When the MgInAl (100) surface (P4/nmm, #129) (10.8 Å thick film) is calculated with r2SCAN+rVV10, the surface formation energy is 0.77 J m-2.